hexagonal Re in P63/mmc, in tension along [10-10], other stresses relaxed by DFT (r2SCAN) (remark: in r2SCAN the structure is unstable, or nearly so, even before it's strained) → shortest Re-Re distance (among the unstrained crystal's neighbours, at the highest stress) 2.66 Å, longest Re-Re distance (among the unstrained crystal's neighbours, at the highest stress) 3.27 Å